Relaxed structures from a DFT study of a vacancy of Zr in free-standing monolayer 1T-ZrSe2

They can include metastable forms and reference structures, such as a clean host or a free molecule. Learned potentials proposed many of the starting structures, and made any amorphous part.

A slab (Se72Zr35, charge +1, net moment 1 μB), relaxed in HSE06:
107
Lattice="22.7534 0 0 -11.3767 19.705 0 0 0 19" pbc="T T F"
Se 20.705 1.187 7.335
Se 16.951 1.117 7.644
Se 18.888 4.471 7.643
Se 0.206 4.48 7.719
Se 7.603 17.292 7.718
Se 15.137 4.401 7.839
Se -1.902 7.719 7.808
Se 3.744 17.498 7.808
Se 13.229 1.096 7.883
Se 3.929 4.395 7.946
Se 1.974 7.703 7.867
Se 5.74 7.661 7.946
Se 17.045 7.705 7.882
Se 3.815 10.937 7.892
Se 7.615 10.908 7.946
Se -3.834 11.006 7.927
Se -0.018 10.982 7.869
Se 5.696 14.149 7.868
Se 9.538 14.11 7.945
Se 1.86 14.235 7.87
Se -0.069 17.528 7.928
Se 9.414 1.096 8.014
Se 7.58 4.365 8.041
Se 11.355 4.383 7.96
Se 9.492 7.66 7.999
Se 13.261 7.685 7.96
Se 11.389 10.963 8.041
Se 15.138 11.01 8.013
Se -1.96 14.272 7.955
Se -5.764 14.33 8.078
Se -3.912 17.537 8.079
Se 5.511 1.038 8.238
Se 13.236 14.419 8.238
Se -7.786 17.635 8.378
Se 1.54 1.073 8.608
Se 11.22 17.84 8.608
Zr 19.041 0.015 8.884
Zr 20.887 3.214 8.885
Zr 17.111 3.26 9.267
Zr -0.022 6.592 9.327
Zr 5.66 16.433 9.327
Zr 13.304 3.264 9.449
Zr -3.756 6.541 9.372
Zr 15.205 6.556 9.448
Zr -1.913 9.871 9.429
Zr 1.869 9.881 9.418
Zr 3.757 13.151 9.418
Zr 1.875 16.431 9.43
Zr 3.837 19.692 9.372
Zr 11.377 0.003 9.499
Zr 2.038 3.534 9.5
Zr 11.412 6.551 9.54
Zr 3.845 6.662 9.499
Zr -5.688 9.856 9.498
Zr 5.689 9.856 9.499
Zr 7.533 13.05 9.499
Zr -3.828 13.155 9.549
Zr -0.035 13.16 9.457
Zr 9.338 16.178 9.499
Zr -1.927 16.447 9.549
Zr 7.54 0.02 9.627
Zr 9.502 3.28 9.568
Zr 7.62 6.56 9.58
Zr 9.508 9.831 9.58
Zr 13.29 9.841 9.567
Zr 15.132 13.171 9.626
Zr 5.717 3.278 9.672
Zr 11.399 13.12 9.672
Zr -5.734 16.451 9.732
Zr -9.51 16.499 10.116
Zr -7.663 19.696 10.115
Se 0.159 1.868 10.388
Se 9.841 18.637 10.388
Se 19.162 2.076 10.622
Se -1.859 5.293 10.761
Se 5.866 18.673 10.761
Se 15.289 2.175 10.92
Se 17.141 5.383 10.92
Se 13.337 5.44 11.043
Se -3.761 8.703 10.984
Se -0.013 8.749 10.957
Se -1.884 12.027 11.037
Se 1.885 12.051 10.999
Se 0.021 15.328 11.038
Se 3.796 15.346 10.958
Se 1.962 18.616 10.984
Se 11.446 2.184 11.071
Se 9.517 5.476 11.129
Se 1.84 5.602 11.053
Se 5.682 5.562 11.131
Se 11.396 8.73 11.128
Se 15.212 8.706 11.07
Se 3.762 8.803 11.052
Se 7.562 8.774 11.106
Se -5.667 12.006 11.115
Se 5.637 12.05 11.052
Se 9.403 12.008 11.131
Se 7.448 15.316 11.054
Se -1.852 18.615 11.115
Se 7.633 2.213 11.191
Se 13.28 11.992 11.19
Se -3.76 15.31 11.159
Se 3.775 2.42 11.281
Se 11.171 15.231 11.281
Se -7.51 15.239 11.355
Se -5.573 18.594 11.356
Se -9.327 18.526 11.665
